DFT-PBE run on HfSi2Zr(100) surface [P21/m], 15.9 Å film finished: electronic density of states near the Fermi level (within about 0.2 eV) = 0.462 states/eV per atom
r2SCAN+D3(BJ) run on Ba2N [R-3m], neutral N vacancy, 36-atom cell finished: electronic density of states near the Fermi level (within about 0.4 eV) = 0.561 states/eV per atom
optB88-vdW run on Hf3S4Se2 [C2/m] finished: theoretical electronic band gap = 0.79 eV
PET-MAD-S 1.6 (machine-learned potential) run on Al2In4Te3Se3, sheet finished: heat of formation = -0.57 eV/atom
DFT (LDA) run on CdNiPt2(010) surface [C2/m], 6.9 Å film finished: surface energy σ = 2.07 J m⁻²
MACE-MPA-0+D3(BJ) (machine-learned potential) run on As5GaIn4 [R3m] finished: heat of formation = -0.19 eV/atom
DFT-PBE run on Al5P3Sb2(100) surface [I-4m2], 6.1 Å film (remark: doubtful: it includes the strain energy of another functional's geometry) finished: surface energy σ = 0.74 J m⁻²
MACE-MPA-0 (machine-learned potential) run on Cs2LiCoF6 [R-3m] finished: highest phonon frequency at q = 0 for the cell used in the calculation = 518.1 cm⁻¹
DFT-r2SCAN run on ScAgSn [P31m], Al substituting for Sn (next to 6 Ag and 3 Sc), 1 in 9 finished: substitution energy E_sub = 0.07 eV
PET-MAD-S 1.6 (machine-learned potential) run on Pb5S3Se2 [Imm2], (100) surface, 8.6 Å film finished: surface energy σ = 0.28 J m⁻²
HSEsol run on Sb2SeTe2 [R-3m], sheet, 1 layer (remark: doubtful) finished: IP = 5.19 eV
DFT-PBE run on GaAl4As5 [Imm2], (100) surface, 4.1 Å film finished: theoretical min. direct gap = 1.902 eV
r2SCAN+D3(BJ) run on tungsten trisulphide (WS3) [P4/ncc], sheet, 2 layers finished: CBM depth below vacuum = 4.75 eV
DFT-PBEsol run on B2Fe3Ni(110) surface [Fmm2], 3.6 Å film finished: average nearest-neighbor distance ⟨dNN⟩ = 1.970 Å, distance between the top and bottom atomic planes of the slab = 2.452 Å, minimum nearest-neighbour distance = 1.828 Å
DFT-PBE run on Al2As3Ga(11-20) surface [P3m1], 6.0 Å film finished: IP = 5.28 eV
HSE06@PBE run on GeSb4SnTe8 [P2/m], sheet, 1 layer finished: IP = 4.87 eV